DFT results

formula & case & theory & remark & initial-state Ga 1s binding-energy shift (relative to its element's mean in the defect-free film) [eV] & initial-state Ga 1s binding-energy shift (relative to the same atom without the defect) [eV] \\
\hline
amorphous InGaZnO4 of low density (5.53 g/cm³) & Ga atom (bonded to 4 O; 3.95 Å from the defect) at interstitial H (charge +1; as a hydroxyl; nearest metals Zn at 2.4 Å, Ga at 2.5 Å, Ga at 2.5 Å, In at 2.6 Å and In at 3.0 Å) & r²SCAN & not checked against measurements; a learned potential made the glass; without the cell's charged background, about 0.2 eV higher per unit of positive charge; with the core hole its sign may differ & 0.24 & 0.03 \\